Computed values

Q: What does WC give for VNi₂AgS₄ [P-42m] (biaxially strained by +2% in the (001) plane)?
A: The spin polarisation near the Fermi level is -49.79 % and the largest single-site spin moment (m_max) is 0.533 Bohr magnetons.

Task: estimate the r2SCAN meta-GGA result for Pt₄Hf₃Ge₄ [Immm].
Answer: density of states N(E) averaged over approximately EF ± 0.4 eV 0.280 states/eV per atom

Q: What does HSE06 hybrid DFT give for AlSc₄SeS₂ [P2/m]?
A: The density of states N(E) averaged over approximately EF ± 0.2 eV is 0.336 states/eV per atom.

As measured, Cu2ZnGeSe4 (phase not stated) has a band gap of 1.57 eV (300 K, direct, average or recommended value).
Task: estimate the HSE06 hybrid DFT result for stannite-type copper zinc germanium selenide.
Answer: computed VBM–CBM gap 0.82 eV

Task: estimate the DFT (PBEsol) result for YbGa2P2 [P-3m1] (remark: without LO-TO splitting).
Answer: highest-frequency Γ mode without LO–TO splitting 317 cm^-1

Task: estimate the DFT (PBEsol) result for Tl₃Cs₂I₂Br₃ [C2/m].
Answer: computed VBM–CBM gap 2.50 eV

Task: estimate the DFT (PBEsol) result for Zr₂Hf₂C₃O [R-3m] (external pressure of 15 GPa).
Answer: bulk modulus B 294 GPa

Q: What does r2SCAN meta-GGA give for Mg2AlSi2 [Immm] (+1.6% uniaxial strain along [010])?
A: The d_max from Al to its first coordination shell is 2.567 Å and the average strain perpendicular to the loading direction is -0.329 %.

Task: estimate the r2SCAN meta-GGA result for Fe₉PdCo₂ [P4/mmm] (remark: doubtful: it includes the strain energy of another functional's geometry).
Answer: formation energy per atom -0.08 eV per atom

Q: What does DFT (PBEsol) give for AlZr₂La [Cmcm]?
A: The volume is 25.0 Å³ per atom.

Q: What does DFT (PBEsol) give for ScTiRu [Pmmm]?
A: The computed VBM–CBM gap is 0.00 eV.

Q: What does r2SCAN meta-GGA give for La2FeHgO6 [R-3] (on the lattice of La2FeZnO6)?
A: The average nearest-neighbor distance is 1.970 Å and the ⟨d⟩ from the Hg site to its 6 NNs is 2.192 Å.

Q: What does r2SCAN meta-GGA give for Cu₁₃Pd₂ [P-1]?
A: The computed VBM–CBM gap is 0.00 eV.

Q: What does r2SCAN meta-GGA give for GaHg₂AuTe₄ [I-4]?
A: The bulk modulus B is 46 GPa.

Q: What does vdW-DF3-opt2 give for Ge₂TiSiO₈ [Pmmm]?
A: The CBM effective mass is 0.76 m_e.

Task: estimate the HSE06 hybrid DFT result for Fe₃U₂Si [P6₃/mmc].
Answer: density of states N(E) averaged over approximately EF ± 0.4 eV 0.693 states/eV per atom

Q: What does r²SCAN+D4 give for C₂H₈N₄O₃ [P2₁/c] (external pressure of 1.5 GPa)?
A: The harmonic mean of the directional hole effective masses is 3.297 m_e.

Task: estimate the r2SCAN meta-GGA result for LaRu2GeSi [I4mm] (+0.75% biaxial strain in the (001) plane).
Answer: length of lattice vector a 4.298 Å, c-axis lattice parameter 10.00 Å, density 7.943 g/cc, average nearest-neighbor distance 2.570 Å, shortest Ru–neighbor distance in the first coordination shell 2.378 Å and d_max from Ru to its first coordination shell 2.457 Å

Task: estimate the r2SCAN meta-GGA result for MnCuO₂ [P-1] (-0.5% axial strain in the [100] direction).
Answer: net magnetic moment μ 0.00 Bohr magnetons per atom

Task: estimate the evGW@r²SCAN result for C2H4N2S2 [P21/c] (at 4 GPa).
Answer: computed lowest direct band-gap energy E_dir 4.306 eV

Q: What does GFN1-xTB (tight binding) give for Ti₃ZrSe₁₂ [Cm] (-1% axial strain in the [100] direction)?
A: The volume is 18.8 Å³ per atom.

Task: estimate the HSEsol+SOC result for LaCaSe₂ [P4/mmm] (biaxially strained by -0.75% in the (001) plane).
Answer: density of states N(E) averaged over approximately EF ± 0.2 eV 0.243 states/eV per atom, mean magnitude of the group velocity on the Fermi surface 9.168 10⁵ m/s, E_strain 1.736 meV atom⁻¹ and avg. in-plane stress (+ = tension) -1.439 GPa

Q: What does DD-RSH-CAM give for Cs2I3Br [C2/m]?
A: The computed VBM–CBM gap is 2.68 eV.

Task: estimate the TPSS result for Pt3S5Se [R3] (on the lattice of Mo3S5Se).
Answer: computed lowest direct band-gap energy E_dir 0.949 eV